According to HSE06, aluminum on gallium's site with extra hydrogen near the interface of amorphous SiO$_2$ on amorphous InGaZnO$_4$, model 2 (4.1 Å from interface 1 on the amorphous InGaZnO$_4$ side) (remark: one site in one model; not checked against measurements) has a passivation energy with respect to molecular H$_2$ for E$_F$ at midgap of amorphous InGaZnO$_4$ (exothermic < 0) of -1.81 eV.